We ran r2SCAN meta-GGA on Li3SrMnN3 in R-3 and found that its largest atom-resolved magnetic moment is 1.70 μB, its saturation magnetization is 0.00 T and its energy by which FM order is favored over the best competing order is -90 meV per magnetic atom.
We ran HSE06 with spin-orbit coupling where it matters, at 300 K on BCu2InS4 in No. 82 and found that its m*_DOS,h (HSE06) is 4.29 m_e.
We ran r2SCAN meta-GGA on Al2GdPt in No. 63 and found that its γ (most stable face and termination) is 1.33 J/m2 and its WF of the most easily formed facet in its most stable termination is 2.69 eV.
We ran r2SCAN meta-GGA on a (100)-oriented surface of As3SY4 in No. 139 and found that its surface energy is 0.71 J/m2.
We ran r2SCAN+rVV10 on the (110) surface of La3AlTe6 in Cmc21 and found that its surface energy is 0.51 J/m2.
When SrPd6Ga4 in P-6m2 is calculated with r2SCAN+rVV10, the compression modulus is 135 GPa.
When P4Se4 in P21/c is calculated with r2SCAN+rVV10, the shear modulus μ is 9 GPa and the Young modulus is 22 GPa.
We ran HSE06 hybrid DFT on BaGeMoO6 in No. 70 and found that its calculated band gap is 4.23 eV.
When a (11-20)-oriented surface of Al3CuEr3Ga2 in No. 189 is calculated with r2SCAN meta-GGA, the surface energy is 1.43 J/m2.
When MnGe2 in I4/mcm is calculated with r2SCAN meta-GGA, the largest atom-resolved magnetic moment is 2.69 μB, the saturation magnetization is 0.00 T, the magnitude of the spin polarization at the Fermi level is 0.00 % and the energy by which FM order is favored over the best competing order is -18 meV per magnetic atom.
When thortveitite (scandium disilicate) in No. 12 is calculated with r2SCAN meta-GGA, the static εr is 9.8.
When Co3Si5Zr2 in No. 72 is calculated with r2SCAN meta-GGA (remark: the magnetic order is undecided), the largest atom-resolved magnetic moment is 0.50 μB, the saturation magnetization is 0.00 T, the magnitude of the spin polarization at the Fermi level is 0.00 % and the energy by which FM order is favored over the best competing order is -2 meV per magnetic atom.